DFT results

Q: What does rev-vdW-DF2 give for an antiparallel bilayer of MoSe2 on WSe2 midway between AbA BaB and AbA CbC stacking (sites labeled bottom to top, uppercase for anions, layers strained to the same lattice parameter, carriers induced equally by top and bottom gates, Fermi-Dirac occupations at 300 K, frozen geometry) (remark: not checked against measurements)?
A: The electronic free energy relative to AbA BaB stacking with 3×10¹³ holes per cm² is 26.94 meV per unit cell, the electronic free energy relative to AbA BaB stacking with 1×10¹³ holes per cm² is 26.39 meV per unit cell, the electronic free energy relative to AbA BaB stacking with 0.3×10¹³ holes per cm² is 26.14 meV per unit cell, the electronic free energy relative to AbA BaB stacking with no carriers is 26.03 meV per unit cell, the electronic free energy relative to AbA BaB stacking with 0.3×10¹³ electrons per cm² is 26.10 meV per unit cell and the electronic free energy relative to AbA BaB stacking with 1×10¹³ electrons per cm² is 26.23 meV per unit cell.